Calculations on a substitutional Sc impurity at the Ti site (Sc(Ti)) (6-fold site) in NiTi2 [Fd-3m, No. 227] (1 in 16) with r²SCAN yield a DOS near EF (about ±0.4 eV) of 1.145 states/eV per atom.